DFT results

| Crystal | Space group | System | Functional | Remark | Surface energy [J/m²] |
|---|---|---|---|---|---|
| ZrCuSi2 | P4/nmm | (100) surface, 3.7 Å film | PET-OMAD-S (machine-learned potential) | - | 1.9 |
| Ga2Ir4SrGe4 | I-42m | (001)-oriented surface, thickness t = 4.5 Å | GGA-PBEsol | - | 1.7 |
| CuAgO2 | P21/c | (010)-oriented surface, thickness t = 6.5 Å | PET-OMat-S (machine-learned potential) | - | 1.0 |
| In3Se | R-3m | (11-20)-oriented surface, thickness t = 5.9 Å | vdW-DF3-opt1 | doubtful: it includes the strain energy of another functional's geometry | 0.4 |
| AlCu2Ta | P4mm | (110)-oriented surface, thickness t = 8.0 Å | r2SCAN+SOC | - | 2.1 |
| Ru3Nb5 | P4/mmm | (110)-oriented surface, thickness t = 4.5 Å | r²SCAN | - | 2.3 |
| B2 potassium fluoride | - | (110)-oriented surface, thickness t = 11.2 Å | PET-MAD-S 1.6 (machine-learned potential) | - | 0.4 |
| GaIr2YSi | P4/nmm | (100)-oriented surface, thickness t = 10.2 Å | HSE | doubtful: it includes the strain energy of another functional's geometry | 1.8 |
| InPdPtY | F-43m | (110)-oriented surface, thickness t = 9.5 Å | HSEsol | doubtful: it includes the strain energy of another functional's geometry | 1.2 |
| RuTa4 | I4/m | (100)-oriented surface, thickness t = 7.2 Å | HSE | doubtful: it includes the strain energy of another functional's geometry | 3.0 |
| ZrScTe | P4/nmm | (100)-oriented surface, thickness t = 12.2 Å | r²SCAN | - | 1.1 |
| Sc6As2S | C2/m | (010) surface, 7.4 Å film | HSE | doubtful: it includes the strain energy of another functional's geometry | 1.4 |